Computed values

Crystal	System	Functional	Remark	Core-level In 3d binding-energy shift (relative to its element's mean in the defect-free film) [eV]
amorphous InGaZnO4 (cooled at 270 K/ps)	In atom (with a share of the trapped electrons; neighbours O at 2.07, 2.09 and 2.21 Å; nearest metal Zn at 2.63 Å; 1.83 Å from the defect) at an O vacancy holding one H (charge -1; as H on metal; the missing O was bonded to 2 In, 1 Ga and 1 Zn; nearest metals Zn at 1.8 Å, In at 1.8 Å, Ga at 1.9 Å, In at 2.7 Å and Ga at 3.3 Å)	HSE06 ΔSCF on r²SCAN geometries	not checked against measurements; a learned potential made the glass; it may ionize in a larger cell; metals trap two of the electrons, and in HSE06 such forms are almost never as stable as charge +1; includes a lasting rearrangement of the glass; without the cell's charged background, about 0.2 eV higher per unit of positive charge	-1.01